{"formula": "amorphous In-Ga-O with In:Ga = 2:1", "case": "O atom (bonded to 2 In and 1 Ga; 2.58 Å from the defect) at two interstitial H from a split H2 (charge 0; as one H on metal and a hydroxyl; the metals nearest to either H are In at 1.8 Å, Ga at 2.6 Å, In at 2.7 Å, In at 2.7 Å and In at 2.8 Å)", "xc": "HSE06 on r²SCAN geometries", "remark": "such values missed their lab check; a learned potential made the glass", "nuclear quadrupole coupling constant C_Q of ¹⁷O [MHz]": 4.75}
{"formula": "amorphous In-Zn-O with In:Zn = 1:3", "case": "O atom (bonded to 4 Zn; 3.89 Å from the defect) at an O vacancy holding two H (charge 0; as two H on metals; the missing O was bonded to 1 In and 3 Zn; nearest metals In at 2.0 Å, Zn at 2.1 Å, Zn at 2.1 Å, Zn at 2.3 Å and In at 3.3 Å)", "xc": "HSE06 on r²SCAN geometries", "remark": "such values missed their lab check; a learned potential made the glass", "nuclear quadrupole coupling constant C_Q of ¹⁷O [MHz]": 3.66}